CoBe3 (Fm-3m); DFT-r2SCAN (remark: the magnetic order is undecided); largest site-resolved magnetic moment: 0.29 μB; volume magnetization μ_0M: 0.00 T; magnitude of the spin polarisation of the Fermi-level density of states: 0.00 %; min(E_non-FM) − E_FM: -1 meV per magnetic atom
Cu5Co4Se8 (P-4m2); DFT-r2SCAN; formation enthalpy: -0.22 eV per atom
(20-21) HLi3O5W surface (P63mc, No. 186); DFT-r2SCAN; surface energy σ: 0.39 J m-2
Mo2O4Zn (Fd-3m, No. 227); r2SCAN+U; calculated smallest direct gap: 2.59 eV
Li3NbO3 (Pmn21, No. 31); DFT-r2SCAN; V/N: 9.3 Å3/atom
Pd2Rh (P4/nmm, No. 129); DFT-r2SCAN; crystallographic density D_x: 12.04 g/cm3; formation energy ΔE_cp relative to the most competing phases: 30 meV/atom; cohesive energy (E_coh): 4.52 eV per atom; DOS(E_F): 1.62 per eV per atom
AgNiO5Y2 (Immm, No. 71); r2SCAN+U; formation enthalpy: -2.44 eV per atom
GeTaSe4 (Cmc21); r2SCAN+rVV10; largest site-resolved magnetic moment: 0.27 μB; volume magnetization μ_0M: 0.00 T; min(E_non-FM) − E_FM: -14 meV per magnetic atom
FeRuTcO6 (C2); r2SCAN+U; K_0: 198 GPa
In14Mg4Sb17 (Imm2, No. 44); r2SCAN+rVV10; formation enthalpy: -0.23 eV per atom
Au7NiPd3 (Cm, No. 8), double counting: fixed, bands: r2scan, kelvin: 600; r2SCAN+DMFT at 600 K with a fixed double counting; magnetic-ion character at the poorer band edge in DMFT, set to 0 if gapless or if a wide band determines the gap: 0.00 %
Cs3O4Os (I4/mmm, No. 139); DFT-r2SCAN (remark: the magnetic order is undecided); magnetization M: 0.12 Bohr magnetons per atom
Mg2NiO5Zn2 (R-3m, No. 166); DFT-HSE06; magnetization M: 0.00 Bohr magnetons per atom
BeO6Sc2Si (P21/c, No. 14); DFT-r2SCAN; magnetization M: 0.00 Bohr magnetons per atom
S3Sc2 (Fddd, No. 70); r2SCAN+rVV10; rigidity modulus: 43 GPa; elastic modulus (E): 106 GPa
Cu5S4Te (P-3m1, No. 164); HSE06+D3; formation enthalpy: -0.14 eV per atom
AlCo2Mn (Fm-3m, No. 225); DFT-r2SCAN; K_0: 197 GPa
Ag2N2SeTeTh2 (P4mm, No. 99); DFT-r2SCAN; formation energy ΔE_cp relative to the most competing phases: 22 meV/atom
AlCu2FeO7Rh2 (R3m, No. 160); r2SCAN+U+rVV10; crystallographic density D_x: 6.11 g/cm3; formation energy ΔE_cp relative to the most competing phases: 91 meV/atom
H3Mo2Re2 (Pbam, No. 55); DFT-r2SCAN; formation enthalpy: 0.06 eV per atom
CoHf2Se6 (P-3m1, No. 164); r2SCAN+rVV10 (remark: the magnetic order is undecided); largest site-resolved magnetic moment: 0.94 μB; volume magnetization μ_0M: 0.03 T; magnitude of the spin polarisation of the Fermi-level density of states: 83 %; min(E_non-FM) − E_FM: 3 meV per magnetic atom
delafossite CuLaO2 (R-3m, No. 166); r2SCAN+U+rVV10; K_0: 110 GPa [measured: bulk modulus 154 GPa (delafossite, powder, 298 K, 3rd-order Birch-Murnaghan fit, high-pressure XRD)]
CuFe2O4 (Imma, No. 74); r2SCAN+U; formation enthalpy: -1.39 eV per atom [measured: CuFe2O4 (phase not stated): formation enthalpy -231.35 kcal/mol (298 K)]
CuO7P2Pd (Cc, No. 9); r2SCAN+rVV10; largest site-resolved magnetic moment: 0.72 μB; volume magnetization μ_0M: 0.00 T; min(E_non-FM) − E_FM: -1.3 meV per magnetic atom
Au2OSe4Zr (P21/m, No. 11); r2SCAN+rVV10; V/N: 22.3 Å3/atom
GeSc6 (P63/m, No. 176); DFT-r2SCAN (remark: the magnetic order is undecided); largest site-resolved magnetic moment: 0.25 μB; volume magnetization μ_0M: 0.11 T; magnitude of the spin polarisation of the Fermi-level density of states: 9 %; min(E_non-FM) − E_FM: 0.0 meV per magnetic atom
AuMgO3Y (P21/c, No. 14); DFT-r2SCAN; crystallographic density D_x: 6.87 g/cm3; cohesive energy (E_coh): 5.51 eV per atom
Hf2N4V (C2/m, No. 12); DFT-r2SCAN; magnetization M: 0.00 Bohr magnetons per atom
O5PdRuY (P21/c, No. 14); DFT-r2SCAN; magnetization M: 0.00 Bohr magnetons per atom
Ga2InLaO6 (Pnma, No. 62); DFT-r2SCAN; V/N: 12.1 Å3/atom
Ti3TaFe2Ru6Ge4 (R-3m), double counting: fixed, bands: r2scan, kelvin: 600; r2SCAN+DMFT at 600 K with a fixed double counting, paramagnetic; PM-state E_gap (DMFT): 0.0 eV; maximum single-axis long-lived local moment of the paramagnetic phase from DMFT: 0.69 μB; largest instantaneous local magnetic moment along one axis from DMFT: 1.74 μB
ScOBr (P4/nmm); r2SCAN+D4; formation enthalpy: -3.04 eV per atom